Within PBEsol on HSE06 geometries, the Cd-Cd pair (Cd_Ga–Cd_Ga) in wurtzite gallium(III) nitride (charge -1, spin 1/2, about Cs symmetry, nucleus: Cd with 4 N at 2.15 to 2.19 Å, part of the defect, 2.19 Å from the atom with the most spin, the higher in isotropic coupling's size of 2 such) (remark: the isotropic part lacks core polarization) is found to have an isotropic ¹¹¹Cd hyperfine coupling a of 129 MHz and an axial ¹¹¹Cd hyperfine coupling b (A∥ = a + 2b) of -24.3 MHz.

Cd on Ga's site next to Zn on Ga's site in zinc-blende GaP (space group F-43m) (charge -1, spin 1/2, about Cs symmetry, nucleus: Cd with 4 P at 2.48 to 2.55 Å, part of the defect, 2.55 Å from the atom with the most spin) was studied in DFT-HSE06 (remark: the isotropic part lacks core polarization), where its isotropic ¹¹¹Cd hyperfine coupling a equals 148 MHz and its axial ¹¹¹Cd hyperfine coupling b (A∥ = a + 2b) equals -34.5 MHz.